At the r²SCAN level, the (310) surface of Sc2Au2Sn in P4/mbm shows an E$_{vac}$ − E$_{F}$ of 4.13 eV. At the r²SCAN level, the (110) surface of β-NiZn in Pm-3m shows an E$_{vac}$ − E$_{F}$ of 4.83 eV. At the LDA level, the (100) surface plane of diamond-cubic Ge shows an E$_{vac}$ − E$_{F}$ of 4.73 eV. Experiment gives Ge (Fd-3m) a work function of 4.62 eV (approximate, photoelectric threshold). According to optB86b-vdW, the (010) surface of LuTe3 in Cmcm has an E$_{vac}$ − E$_{F}$ of 4.91 eV. At the r²SCAN level, the (110) surface plane of HfOs in Pm$\bar{3}$m shows an E$_{vac}$ − E$_{F}$ of 4.54 eV. At the r2SCAN+rVV10 level, the (31$\bar{3}$) surface plane of Au$_{5}$Mn$_{2}$Pd$_{5}$ in C2/m shows an E$_{vac}$ − E$_{F}$ of 5.02 eV. According to r²SCAN, the (103) surface plane of Pd$_{2}$Pt$_{3}$ in I4/mmm has an E$_{vac}$ − E$_{F}$ of 5.31 eV. At the r²SCAN level, the (102) surface plane of RuTmZn in Pnma shows an E$_{vac}$ − E$_{F}$ of 3.76 eV.